| crystal | case | method | remark | result |
|---|---|---|---|---|
| non-crystalline Sn–O (33.3 at.% Sn and 66.7 at.% O) | Cl(O), site-averaged, EF at the VBM, chemical potentials referenced to molecular Cl₂ and O₂ | DFT-r2SCAN | the same calculation in HSE06 failed its lab check; a learned potential made the glass | formation energy (charge +1) 0.36 eV |
| non-crystalline N-Si (42.9 at.% Si, balance N) | Pt(Si), averaged over sites, Fermi level at the valence band maximum, referenced to fcc Pt and bulk elemental Si | DFT-r2SCAN | the same calculation in HSE06 failed its lab check in oxides; a learned potential made the glass | formation energy (charge +1) 6.26 eV; formation energy (charge 0) 6.30 eV; formation energy (charge -1) 7.06 eV; formation energy (charge -2) 8.22 eV; formation energy (charge -3) 10.61 eV |
| non-crystalline Hf–Si–O (16.7 at.% Hf, 16.7 at.% Si and 66.7 at.% O) | Cᵢ, site average, EF − EV = 0, C reference: graphite | DFT-r2SCAN | the same calculation in HSE06 failed its lab check; a learned potential made the glass | formation energy (charge -3) 14.30 eV |
| non-crystalline La–O (40 at.% La and 60 at.% O) | F(O), site-averaged, EF at the VBM, chemical potentials referenced to molecular F₂ and O₂ | DFT-HSE06 | this method failed its lab check; a learned potential made the glass | formation energy (charge +1) -3.92 eV |
| amorphous SrTiO3 | N on O's site, mean over sites, Fermi level at the valence band's top, against N2 molecules and O2 molecules | DFT-r2SCAN | the same calculation in HSE06 failed its lab check; a learned potential made the glass | formation energy (charge +1) 3.60 eV; formation energy (charge 0) 5.27 eV; formation energy (charge -1) 6.62 eV |
| non-crystalline Al–O (40 at.% Al and 60 at.% O) | Co(Al), site-averaged, EF at VBM, μ from fcc Co and fcc Al | DFT-r2SCAN | the same calculation in HSE06 failed its lab check; a learned potential made the glass | formation energy (charge +1) 5.54 eV; formation energy (charge 0) 5.59 eV; formation energy (charge -1) 7.23 eV; formation energy (charge -2) 11.67 eV |
| non-crystalline Zr–O (33.3 at.% Zr and 66.7 at.% O) | Ce(Zr), site average, EF − EV = 0, elemental references: fcc Ce, omega-phase Zr | DFT-r2SCAN | the same calculation in HSE06 failed its lab check; a learned potential made the glass | formation energy (charge +1) 0.49 eV; formation energy (charge 0) 0.63 eV; formation energy (charge -1) 3.31 eV |
| non-crystalline Al–Si–O (25 at.% Al, 12.5 at.% Si and 62.5 at.% O) | F(O), site-averaged, EF at the VBM, chemical potentials referenced to molecular F₂ and O₂ | DFT-r2SCAN | the same calculation in HSE06 failed its lab check; a learned potential made the glass | formation energy (charge +1) -1.44 eV; formation energy (charge 0) 2.44 eV; formation energy (charge -1) 5.04 eV |
| amorphous MgAl2O4 | Zr on Al's site, mean over sites, Fermi level at the valence band's top, against ω-Zr and fcc Al | DFT-r2SCAN | the same calculation in HSE06 failed its lab check; a learned potential made the glass | formation energy (charge +1) -2.39 eV; formation energy (charge 0) 1.83 eV; formation energy (charge -1) 5.47 eV |
| non-crystalline Ta–O (28.6 at.% Ta and 71.4 at.% O) | Na(Ta), site-averaged, EF at the VBM, referenced to bcc Na and bcc Ta | DFT-r2SCAN | the same calculation in HSE06 failed its lab check; a learned potential made the glass | formation energy (charge -2) 11.50 eV; formation energy (charge -3) 13.05 eV; formation energy (charge -4) 14.03 eV |
| non-crystalline Hf–O (33.3 at.% Hf and 66.7 at.% O) | Cᵢ, site average, EF − EV = 0, C reference: graphite | DFT-r2SCAN | the same calculation in HSE06 failed its lab check; a learned potential made the glass | formation energy (charge +4) -5.30 eV; formation energy (charge +3) -2.41 eV; formation energy (charge +2) -1.21 eV; formation energy (charge +1) 1.70 eV; formation energy (charge 0) 4.59 eV; formation energy (charge -1) 7.45 eV |
| amorphous InGaZnO4 | W on In's site, mean over sites, Fermi level at the valence band's top, against bcc W and tetragonal In | DFT-r2SCAN | the same calculation in HSE06 failed its lab check; a learned potential made the glass; only 2 of 6 sites gave a value | formation energy (charge +1) -1.39 eV |
| non-crystalline Ti–O (33.3 at.% Ti and 66.7 at.% O) | Fe(Ti), averaged across sites, EF - E_VBM = 0 eV, reservoirs: bcc Fe metal and ω-Ti metal | DFT-r2SCAN | the same calculation in HSE06 failed its lab check; a learned potential made the glass | formation energy (charge +1) 5.57 eV; formation energy (charge 0) 6.17 eV; formation energy (charge -1) 7.21 eV; formation energy (charge -2) 9.81 eV; formation energy (charge -3) 12.84 eV |
| non-crystalline La–Hf–O (18.2 at.% La, 18.2 at.% Hf and 63.6 at.% O) | Hᵢ, mean across sites, Fermi energy at the valence band edge, with molecular H₂ as the reference state | DFT-HSE06 | this method failed its lab check; a learned potential made the glass; the carrier often lies away from the defect | formation energy (charge 0) 1.50 eV |
| amorphous AlN | F on N's site, mean over sites, Fermi level at the valence band's top, against F2 molecules and N2 molecules | DFT-HSE06 | this method failed its lab check in oxides; a learned potential made the glass | formation energy (charge +2) -5.59 eV |
| non-crystalline Si–N–O (40 at.% Si, 40 at.% N and 20 at.% O) | Pb(Si), averaged over sites, Fermi level at the valence band maximum, referenced to fcc Pb and bulk elemental Si | DFT-r2SCAN | the same calculation in HSE06 failed its lab check in oxides; a learned potential made the glass | formation energy (charge +1) 6.81 eV; formation energy (charge 0) 6.61 eV; formation energy (charge -1) 8.20 eV; formation energy (charge -2) 9.61 eV |